Simulation summary

Q: What does r2SCAN with HSE06's shift give for amorphous 53.5Al$_2$O$_3$-42.5HfO$_2$-3.9La$_2$O$_3$ (mol%) (remark: a learned potential made the glass)?
A: The computed Tauc gap is 5.941 eV and the refractive index at 633 nm is 1.833.